DFT-r2SCAN gives W5S6 (space group P-31c) a formation energy of -0.2 eV/atom. DFT-PBEsol gives Sn4P5 (space group C2/m) (remark: doubtful) a formation energy of 0.1 eV/atom. PET-OMat-S (machine-learned potential) gives monoclinic Li4Hf2Se5S (space group Pm, No. 6) a formation energy of -1.3 eV/atom. DFT-PBEsol predicts that tetragonal Mo2Ni (space group I4/mcm, No. 140) has a formation energy of 0.1 eV/atom. PET-OMat-S (machine-learned potential) predicts that trigonal Ru4CuNi (space group P3m1, No. 156) has a formation energy of 0.1 eV/atom. SevenNet-l3i5 (machine-learned potential) gives monoclinic PbGe2Br6 (space group C2/m, No. 12) a formation energy of -0.8 eV/atom. r2SCAN+SOC gives rhombohedral Mg4PdCu2 (space group R-3m, No. 166) (remark: doubtful: it includes the strain energy of another functional's geometry) a formation energy of -0.2 eV/atom. MACE-MPA-0 (machine-learned potential) gives trigonal In3AsSb2 (space group P-3m1, No. 164) (P3m1 site ordering, fraction of unlike pairs = 17%) (remark: doubtful: a label or description may not fit the structure that was computed) a formation energy of 0.0 eV/atom. rVV10 gives triclinic C6H14N4O4S2 (space group P-1, No. 2) a formation energy of -0.4 eV/atom. MACE-MPA-0 (machine-learned potential) predicts that rhombohedral LiAlSnPbO6 (space group R3, No. 146) has a formation energy of -2.0 eV/atom. DFT-PBEsol gives hexagonal MgHfTe2 (space group P63/mmc, No. 194) a formation energy of -0.7 eV/atom. MACE-MPA-0 (machine-learned potential) gives LaNi2Si2N (space group P4/mmm) a formation energy of -0.5 eV/atom. DFT-PBEsol gives trigonal MgYRh2Sn2 (space group P-3m1, No. 164) a formation energy of -0.7 eV/atom. DFT-PBEsol gives La2Mo2Al2C (space group C2/m) a formation energy of -0.2 eV/atom. SCAN predicts that Re2MoTe6 (space group C2/m) (remark: doubtful: it includes the strain energy of another functional's geometry) has a formation energy of 0.0 eV/atom. SG4 gives orthorhombic Al3Sb2Se (space group Immm, No. 71) a formation energy of -0.2 eV/atom. rVV10 gives monoclinic C13H9BrN2O2S (space group P21/c, No. 14) a formation energy of -0.1 eV/atom. SCAN predicts that LuBi (space group Pm-3m) has a formation energy of -0.5 eV/atom. DFT (LDA) predicts that CsGeBiI6 (space group P-31m) (remark: doubtful: it includes the strain energy of another functional's geometry) has a formation energy of -0.9 eV/atom. MACE-MPA-0 (machine-learned potential) gives cubic Cr3Ge (space group Pm-3n, No. 223) a formation energy of -0.1 eV/atom. mBEEF predicts that rhombohedral BeHg4S5 (space group R3m, No. 160) (remark: doubtful: it includes the strain energy of another functional's geometry) has a formation energy of -0.3 eV/atom. DFT-HSE06 gives orthorhombic BaAg2MnS4 (space group I222, No. 23) (remark: doubtful: it includes the strain energy of another functional's geometry) a formation energy of -0.7 eV/atom. r2SCAN-L gives rhombohedral Ge13Si3 (space group R3m, No. 160) (remark: doubtful: it includes the strain energy of another functional's geometry) a formation energy of 0.0 eV/atom. vdW-DF-cx predicts that orthorhombic Ga2SiSe (space group Aem2, No. 39) has a formation energy of -0.2 eV/atom.